DFT results

Q: What does r²SCAN give for an O atom (bonded to 2 In and 2 Zn; 2.92 Å from the defect) at interstitial H (charge -1; as a hydroxyl; nearest metals Zn at 2.3 Å, Ga at 2.3 Å, In at 2.5 Å, Ga at 2.8 Å and In at 2.8 Å) in a-InGaZnO4 model prepared by cooling at 3 K/ps (remark: not checked against measurements; a learned potential made the glass; it may ionize in a larger cell; metals trap two of the electrons, and in HSE06 such forms are almost never as stable as charge +1; without the cell's charged background, about 0.2 eV higher per unit of positive charge; with the core hole its sign may differ)?
A: The initial-state O 1s core-level binding energy shift relative to the O average in the defect-free film is -0.10 eV and the initial-state ΔBE(O 1s) vs. the same atom without the defect is 0.10 eV.